Task: estimate the r2SCAN+SOC result for SrSn2Te3 (space group Immm).
Answer: direction-averaged hole mass m_h (harmonic mean) 0.128 m₀